DFT results

| Compound | Symmetry | Functional | Remark | Result |
|---|---|---|---|---|
| Sn2GeSi | P-4m2, No. 115 | DFT (LDA) | without LO-TO splitting | top optical phonon 334 cm⁻¹ |
| CaPbTi2O6 | Amm2, No. 38 | DFT (r2SCAN) | - | energy of formation -3.02 eV per atom |